Simulation summary

Ti2Pt3Zn2 (R-3m), (10-11) surface, 11.2 Å film / DFT-HSE06 / density of states N(E) averaged over approximately E$_{F}$ ± 0.2 eV 0.403 states/eV per atom
MgLaCu$_{2}$ (10$\bar{1}$0) (P6$_{3}$/mmc), 4.0 Å film / HSE03 (remark: doubtful) / density of states N(E) averaged over approximately E$_{F}$ ± 0.2 eV 0.916 states/eV per atom
MgScIr2Ga2, (11-20) film, about 9 Å thick / DFT-PBEsol (remark: doubtful) / density of states N(E) averaged over approximately E$_{F}$ ± 0.2 eV 0.441 states/eV per atom
Ba$_{2}$PtPdGa$_{6}$ (R$\bar{3}$m) / DFT-HSE06 / density of states N(E) averaged over approximately E$_{F}$ ± 0.2 eV 0.181 states/eV per atom
TaWMo2 (P4/mmm), (110) surface, 4.5 Å film / DFT-HSE06 / density of states N(E) averaged over approximately E$_{F}$ ± 0.2 eV 0.857 states/eV per atom
TiNbAl (P6$_{3}$/mmc) / SCAN+rVV10 / density of states N(E) averaged over approximately E$_{F}$ ± 0.2 eV 0.420 states/eV per atom
BaCa2Mg (P4/mmm), (110) surface, 11.1 Å film / DFT-PBEsol / density of states N(E) averaged over approximately E$_{F}$ ± 0.2 eV 1.431 states/eV per atom
Sc$_{4}$InGeC$_{2}$ (11$\bar{2}$0) (P$\bar{6}$m2), 8.2 Å film / HSE12+SOC (remark: doubtful) / density of states N(E) averaged over approximately E$_{F}$ ± 0.2 eV 0.267 states/eV per atom